Computed values

PET-OMat-S (machine-learned potential) gives LiAu5Al in P4/mmm a V/N of 17.7 Å3/atom.
PBEsol gives CdLiSeI in R3m, rhombohedral a static ε_r of 7.6.
r2SCAN predicts that Li2PbGeS4 in I-42m (-2.4% uniaxial strain along [001]) has a lowest optical phonon frequency at Γ (imaginary shown as negative) of 24.83 cm⁻¹, a relative permittivity ε_r (electronic contribution, averaged over directions) of 6.729, a n_∞ (orientational average) of 2.594 and a birefringence n_∥ − n_⊥ relative to the optic axis of 0.051.
HSE06 predicts that TiCu3 in P63/mmc has a density of states within about 0.2 eV of the Fermi energy of 0.654 states/eV per atom.
r2SCAN gives Ga4P3As in P3m1, trigonal a static ε_r of 11.5.
PET-OMAD-S (machine-learned potential) gives blue gold (In2Au) (uniaxial strain ε = +1.6% along [111]) a lowest optical phonon frequency at Γ (imaginary shown as negative) of 113.6 cm⁻¹.
r²SCAN+rVV10 predicts that Ga2AsSb in Pmm2 (remark: doubtful: the gap is so narrow that the bands may be crossed or inverted) has a calculated energy band gap of 0.12 eV. When GaAs0.5Sb0.5 (alloy, F-43m) is measured, the band gap is 0.81 eV.
optB86b-vdW gives In3AlLa2Te6 in Cm, monoclinic (remark: doubtful: it includes the strain energy of another functional's geometry) an E_form of -0.73 eV/atom.